Computed values

Nd2Zr2O7 (Fd-3m) was studied in r2SCAN shifted to the HSE06 gap, where its onset of direct absorption at 10 per μm equals 6.39 eV, its direct absorption at 589 nm equals 0.00 per μm and its efficiency of an ideal solar cell 0.5 μm thick by direct absorption equals 0.0 %.
monoclinic AuRhF6 (C2/m) was studied in HSE06, where its theoretical least direct gap equals 0.94 eV, its theoretical band gap with spin-orbit coupling equals 0.96 eV and its theoretical least direct gap with spin-orbit coupling equals 0.97 eV.
orthorhombic MnIr3Al4 (Pmmm) was studied in r2SCAN, where its absorption of a small sphere in water (400 to 700 nm) equals 16 μm²/μm³ and its absorption of a small sphere in water (700 to 1350 nm) equals 6.3 μm²/μm³.
LiCaTa2O6F (Imma) was studied in r2SCAN + SOC, where its valence spin splitting equals 0.00 meV, its valence spin splitting coefficient α equals 0.00 eV Å, its conduction spin splitting equals 0.00 meV and its conduction spin splitting coefficient α equals 0.00 eV Å.
Within r2SCAN+rVV10, orthorhombic Ca11ZnSb9 (Iba2) is found to have a volume of 28.9 Å³ per atom.
Within r2SCAN, monoclinic Ca8CuGa2 (C2/m) is found to have a mean Bader basin volume (Ca) of 19.3 Å³, a mean Bader basin volume (Cu) of 63.6 Å³ and a mean Bader basin volume (Ga) of 59.1 Å³.
orthorhombic InCrO4 (Cmcm) was studied in HSE06, where its theoretical band gap equals 2.28 eV.
Within r2SCAN+rVV10, C18H22N4O6 (P-1) is found to have an energy of formation of -0.34 eV per atom.
6H-B Ba3NiSb2O9 was studied in HSE06, where its sizes of the largest moments within atomic spheres (Ni) equals 1.70 μB.
monoclinic KInGa2I4 (P2/m) was studied in r2SCAN+rVV10 shifted to the HSE06 gap, where its refractive index at 589 nm (along b) equals 2.80, its refractive index at 589 nm (at 35° from c) equals 2.80 and its refractive index at 589 nm (at 16° from a) equals 2.83.
Within r2SCAN, Sr4Mg3Ag2 (C2/m) is found to have a states at the Fermi level per eV per atom of its element (Sr 4d) of 0.96 and a states at the Fermi level per eV per atom of its element (Ag 4d) of 0.034.
BaSr (P21/m) was studied in r2SCAN, where its elastic constant (C11) equals 24.4 GPa, its elastic constant (C12) equals 2.3 GPa, its elastic constant (C13) equals 2.3 GPa, its elastic constant (C22) equals 21.7 GPa, its elastic constant (C23) equals 5.5 GPa and its elastic constant (C33) equals 22.5 GPa.
Within HSE06, rhombohedral CaBi2MnO6 (R3) is found to have a theoretical least direct gap of 2.92 eV and a theoretical band gap with spin-orbit coupling of 2.74 eV.
Within r2SCAN+U, Ag2NiFeF7 (Imma) is found to have a shear modulus of 29.5 GPa, a Young's modulus of 79.4 GPa, a Poisson ratio of 0.34, a density of 5.30 g/cm³, a hydrostatic bulk modulus of 84.1 GPa and a universal anisotropy index of 0.23.
Within r2SCAN shifted to the HSE06 gap, monoclinic ZrS2 (P21/m) is found to have a refractive index at 589 nm (nearly perpendicular to the bc plane) of 3.30, a refractive index at 589 nm (along b) of 3.39 and a refractive index at 589 nm (at 9° from c) of 3.83. Measurements on ZrS2 (P-3m1) find a refractive index of 3.14 (in the basal plane).
YSc2AgC (P4/mmm) was studied in r2SCAN, where its permittivity at 633 nm (ε1) equals 6.6 and its permittivity at 633 nm (ε2) equals 14.
hexagonal Sc6OsTe2 (P-62m) was studied in r2SCAN, where its electrons per atom (filled shells, Te 5p) equals 4.6 and its band centre from the Fermi level (filled shells, Te 5p) equals -4.68 eV.
Within r2SCAN, orthorhombic MgGaAlO4 (Imma) is found to have a field gradient Vzz (Mg) of 0.85 ×10²¹ V/m², a field gradient's asymmetry (Mg) of 0.32, a quadrupole coupling size (Mg) of 4.09 MHz, a highest NQR line (Mg) of 1.20 MHz, a field gradient Vzz (Ga) of 1.88 ×10²¹ V/m² and a field gradient's asymmetry (Ga) of 0.43.
NiZnGe (I4/mmm) was studied in r2SCAN, where its interband ε2 (3 eV) equals 10 and its interband ε2 (5 eV) equals 9.7.
orthorhombic AgMnTe2 (Ibam) was studied in r2SCAN+rVV10, where its states at Fermi level with spin-orbit coupling equals 0.30 per eV per atom.
SbPSe3 (Pnma) was studied in r2SCAN+rVV10, where its hole mass (along b) equals 0.29 m_e, its hole mass (along a) equals 0.49 m_e and its hole mass (along c) equals 1.6 m_e.
Within r2SCAN, monoclinic Ta4Nb3W2 (C2/m) is found to have an elastic constant (C46) of 1.7 GPa.
Within r2SCAN+rVV10 shifted to the HSE06 gap, orthorhombic K2PdBi2 (Cmcm) is found to have a theoretical onset above band gap of 0.23 eV, an onset of direct absorption at 10 per μm of 0.98 eV, a direct absorption at 589 nm of 54 per μm and an efficiency of an ideal solar cell 0.5 μm thick by direct absorption of 19.0 %.
tetragonal Ba5Mg4Au4 (I4/m) was studied in r2SCAN, where its nearest neighbours (Mg–Au) equals 2.82 Å and its nearest neighbours (Ba–Au) equals 3.37 Å.
Within r2SCAN+rVV10, monoclinic Tl2Zn3Cl8 (C2/m) is found to have a field gradient Vzz (Tl) of -5.70 ×10²¹ V/m² and a field gradient's asymmetry (Tl) of 0.45.
rhombohedral Na3PO4·3H2O (R3) was studied in r2SCAN, where its hole mass (in the ab plane) equals 22 m_e and its hole mass (along c) equals 33 m_e.
hexagonal Zr2Fe3Si (P63/mmc) was studied in r2SCAN, where its plasma frequency equals 2.80 eV, its rms Fermi velocity equals 3.18 ×10⁵ m/s, its resistivity times mean free path equals 21.8 ×10⁻¹⁶ Ω m², its lowest plasma frequency equals 2.26 eV, its highest plasma frequency equals 3.66 eV and its resistivity times mean free path along best axis equals 13.3 ×10⁻¹⁶ Ω m².
Within r2SCAN shifted to the HSE06 gap + SOC, monoclinic CaSc2Te4 (P2/m) is found to have a refractive index at 589 nm (nearly perpendicular to the ab plane) of 3.31, a refractive index at 589 nm (along b) of 3.84 and a refractive index at 589 nm (at 8° from a) of 4.02.
tetragonal WCrRh6 (P4/mmm) was studied in r2SCAN, where its absorption of a small sphere in water (400 to 700 nm) equals 7.0 μm²/μm³ and its absorption of a small sphere in water (700 to 1350 nm) equals 2.8 μm²/μm³.
Within r2SCAN + SOC, monoclinic Ba3(PO4)2 (P21/c) is found to have a valence spin splitting of 0.00 meV, a valence spin splitting coefficient α of 0.00 eV Å, a conduction spin splitting of 0.00 meV and a conduction spin splitting coefficient α of 0.00 eV Å.
orthorhombic Ti3MoAl (Cmcm) was studied in r2SCAN, where its states at the Fermi level per eV per atom of its element (Ti 3d) equals 1.09, its states at the Fermi level per eV per atom of its element (Mo 4d) equals 0.54 and its states at the Fermi level per eV per atom of its element (Al 3p) equals 0.36.
The Mössbauer signal from 119Sn nuclei in orthorhombic GaSn5 (Cmmm) was studied in r2SCAN, where its mean isomer shift against CaSnO3 or SnO2 equals 2.87 mm/s.